According to rev-vdW-DF2, Ni(iPr-amd)2 adsorbed on Ni/Si-terminated NiSi(111) precovered with 3.9 I per nm² (1.54 nm² cell, iPr-amd: N,N'-diisopropylacetamidinate) has a longest C-C bond length within the adsorbate of 1.54 Å, a Ni-N bond length within the adsorbate of 1.90 Å, a longest C-N bond length within the adsorbate of 1.46 Å and a Ni-C bond length within the adsorbate of 2.35 Å.